| Compound | Symmetry | System | Theory | Remark | Result |
|---|---|---|---|---|---|
| moly disilicide | #139 | copper-for-silicon substitution | DFT (r2SCAN) | - | ΔV_rel, 225-site supercell 1.0 Å3; distance from the point-defect atom to the closest silicon atom 2.50 Å; net atomic charge of the Cu defect atom from Bader analysis -0.18 e |
| isolated system of one neutral beryllium atom and one neutral oxygen atom | - | lowest-energy electronic solution found | scalar-relativistic r²SCAN | - | HOMO energy at 0.25 Å -3.43 eV; HOMO energy at 0.3 Å -3.70 eV; HOMO energy at 0.35 Å -3.93 eV; HOMO energy at 0.4 Å -4.10 eV; HOMO energy at 0.45 Å -4.21 eV; HOMO energy at 0.5 Å -4.23 eV |
| epsilon-SnCu3 | #59 | (101)-oriented top face, current lying in the (101) plane and normal to [010], single-crystalline, specularity p = 0, a axis shorter than b | r²SCAN + a Boltzmann size-effect model | not checked against measurements; its bulk resistivity comes from a calculation that missed its lab check | resistivity at 295 K for a film thickness of 5 nm 17.9 μΩ·cm; resistivity at 295 K for a film thickness of 10 nm 12.2 μΩ·cm; resistivity at 295 K for a film thickness of 20 nm 9.11 μΩ·cm |
| polar o-Hf0.5Zr0.5O2 with 18.8% of the cations replaced by In and 4.69% of the O sites left vacant as compensation | - | cell and ions relaxed to zero stress, single Hf13Zr13In6O61 SQS cell | r²SCAN+rVV10 | not checked against measurements; the polar phase is strongly distorted; a more distorted form of the stress-free polar phase is lower | tr(ε∞)/3 4.78 |
| fluorinated α-Al2O3(0001), with 10.2 F per nm² | - | reaction Al* + 3 F* + 2 H2(g) → Al vacancy + AlH2F(g) + 2 HF(g) at a top Al atom (originally bonded to 3 F and 3 O), in a rebuilt form of the surface, 1.37 nm² cell | rev-vdW-DF2//r²SCAN+rVV10 | r2SCAN+rVV10 missed its lab check on which materials etch; the starting site has a lower form; the surface has many rebuilt forms, and lower ones may exist | ΔE_rxn per atom removed (overall reaction) 7.31 eV |
| formation of the MgF⁺/NH2⁻ ion pair in electron collisions with free MgF(NH2) molecules | - | - | ωB97M-V//ωB97X-D3(BJ) | not checked against measurements | thermodynamic threshold (T = 0 K) 10.69 eV |
| bulk GaAs (F-43m) in which Bi substitutes for 6.25% of the As (N_Bi = 1.4×10²¹ cm⁻³) | - | neutral dopants in a periodic supercell, undoped r2SCAN lattice parameters, without SOC | TASK on r²SCAN geometries | not checked against measurements | doping-induced valence band edge shift (aligned at the host cores) 0.167 eV; Bloch character retained by the valence band edge 92 %; percentage contribution of bismuth to the valence band maximum (VBM) 12 %; doping-induced conduction band edge shift (aligned at the host cores) 0.041 eV; Bloch spectral weight of the CB edge 94 %; projection of the CBM state onto Bi 1.8 % |
| O vacancy near the interface of m-HfO2(001) on a-SiO2 | - | interface 1 + 2.5 Å into m-HfO2, 4 hafnium neighbours | hybrid DFT (HSE06) | one site in one model | total spin magnetization in charge state 0 0.00 μB; d(Hf–Hf), shortest across the vacancy in the 0 charge state 3.30 Å |
| β-Si3N4(0001) with surface densities of 6.0 nm⁻² for NH2 and 6.0 nm⁻² for NH | - | band of the symmetric C-H stretch of CH3 bonded to O (3 modes per cell) at the reacting site after the step N-H* + Hf(OMe)4 → N-Hf(OMe)3* + MeOH, A_cell = 1.5 nm² | rev-vdW-DF2 | such values missed their lab check in r2SCAN+rVV10; the product may have lower forms | harmonic vibrational frequency (intensity-weighted average) 2846 cm⁻¹ |
| Ru(C2H4)* → Ru* + C2H4* on the Ru(0001) surface | - | - | harmonic transition-state theory on r²SCAN+rVV10//rev-vdW-DF2 | the same calculation in rev-vdW-DF2 missed its lab check on barriers | base-10 logarithm of the forward reaction rate constant in s⁻¹ at 200 °C 6.8; base-10 logarithm of the forward reaction rate constant in s⁻¹ at 300 °C 7.9; base-10 logarithm of the forward reaction rate constant in s⁻¹ at 400 °C 8.7; log10 kb (s⁻¹ per site, unit coverages) at 300 °C 7.9 |
| α-cristobalite SiO2(101) with 4.9 single silanols per nm² | - | reaction O-Sn(NMe2)3* + H2O → O-Sn(NMe2)2(OH)* + HNMe2 (co-reactant's ligand exchange; following O-H* + Sn(NMe2)4 → O-Sn(NMe2)3* + HNMe2; the grafted Sn is bonded to one O of the surface), 1.63 nm² cell | transition-state theory on ωB97M-V//r²SCAN+rVV10 with a CCSD(T) cluster correction | r2SCAN+rVV10 missed its lab check on barriers; a barrierless path may exist; a lower path may exist; the products lie above the transition state | log10 of the surface reaction rate constant in s⁻¹, starting from the adsorbed state, at 400 °C 9.2 |
| S on the Si site at the (114)[1-10] symmetric tilt grain boundary in C11b WSi2 | - | X_Si substitutional at the GB, distance to GB plane 1.9 Å, one X atom per 0.82 nm² | DFT (r2SCAN) | not checked against measurements | impurity segregation energy with respect to a substitutional lattice site in bulk WSi2 (negative if bound) -1.18 eV |